Within HSE06@PBE, trigonal ordered CdSe0.5Te0.5(11-20) surface in P3m1 (4.4 Å thick film) is found to have a calculated energy band gap of 2.91 eV.
monoclinic Sr2CN2Cl2(010) surface in C2/m (6.3 Å thick film) was studied in revPBE+D3(BJ) (remark: doubtful: it includes the strain energy of another functional's geometry), where its γ_surf equals 0.61 J m⁻².
Within PBE+D3(BJ), the (0001) surface of alpha-quartz GeO2 in P3221 (7.6 Å film) is found to have a CBM depth below vacuum of 5.51 eV.
The (11-20) surface of Li4NCl in R-3m (3.6 Å film) was studied in DFT (LDA) (remark: doubtful: it includes the strain energy of another functional's geometry), where its γ_surf equals 0.51 J m⁻².
hexagonal ordered Ta0.5Nb0.5C(11-20) surface in P-6m2 (7.3 Å thick film) was studied in DFT-PBE, where its density of electronic states g(E) within roughly 0.2 eV on either side of the Fermi level equals 0.511 states/eV per atom.
monoclinic Mg2ZnO3(100) surface in C2/m (12.8 Å thick film) was studied in HSE06@PBE, where its CBM depth below vacuum equals 2.43 eV.
Within PET-OMat-S (machine-learned potential), the neutral Cu vacancy in tetragonal CuCo2S4 (copper cobalt sulfide) in I41/amd (28-atom simulation cell, with respect to the elemental phases) is found to have an E_form of 1.35 eV.
Within hybrid DFT (HSE06), the (11-20) surface of ZnInAlS4 in R3m (7.9 Å film) is found to have a calculated energy band gap of 2.46 eV.
Within DFT-PBEsol, rhombohedral CdSnPAs in R3m (remark: without LO-TO splitting) is found to have a highest Γ-point phonon frequency of 279 cm-1.
A (11-20)-oriented surface of rhombohedral NaBiF4 (sodium bismuth fluoride) in R-3m (4.0 Å thick film) was studied in HSE06@PBE, where its VBM depth below vacuum equals 7.96 eV.
Within DFT-PBE, rhombohedral Hf5C2N3(100) surface in R-3m (8.3 Å thick film) is found to have a calculated energy band gap of 0.00 eV.
A neutral Bi vacancy in CuBiOTe in P4/nmm (32-atom cell) was studied in DFT-PBE, where its avg. 1NN radial relaxation around the defect (+ outward, − inward) equals 0.204 Å and its maximum host-atom displacement equals 0.206 Å.